First-principles data

[HSE] FrRbSeO3 [P-3m1]: calculated band gap = 5.5 eV
[HSE] CsKWS4 [P21/m]: calculated band gap = 2.9 eV
[HSE] FeTaTe5 [Cmcm]: calculated band gap = 0.0 eV
[r²SCAN+rVV10] Fr2LiYbBr6 [Fm-3m]: calculated band gap = 0.2 eV
[HSE] CaAg2SnF8 [P2/m]: calculated band gap = 3.2 eV
[HSE] InGaTiF6 [C2]: calculated band gap = 2.9 eV
[r²SCAN+rVV10] TlZnRuCl6 [P312]: calculated band gap = 0.5 eV
[HSE] NiPt2 [I41/amd]: calculated band gap = 0.0 eV
[r²SCAN] EuAl4S7 [Pmn21]: calculated band gap = 1.3 eV
[HSE] 12R-K2LiAlF6: calculated band gap = 9.9 eV
[HSE] BaAg2GeSe2S2 [C2]: calculated band gap = 1.3 eV
[HSE] CaFeZrNbO7 [Cc]: calculated band gap = 3.7 eV